With DFT (PBEsol), we obtain for the (110) Cr2FeAl surface (space group F-43m) (8.0 Å film) (remark: doubtful) a mean distance to the nearest neighbour of 2.342 Å, a distance between the film's outermost nuclei of 6.631 Å and a shortest distance between two atoms of 2.228 Å.